Computed values

- MgPtO3 (R-3): r²SCAN density 8.25 g/cm³, energy above competing phases 18 meV/atom, cohesive energy 4.76 eV/atom
- TiNb3Sn2C2 (P3m1): r²SCAN density 7.78 g/cm³, energy above competing phases 1 meV/atom, cohesive energy 6.26 eV/atom, states at Fermi level 0.44 per eV per atom